Calculated properties

[r2SCAN] Cu6MgPr2 (space group C2/m) (remark: 4f moments left out): magnetic moment = 0.0 μB per atom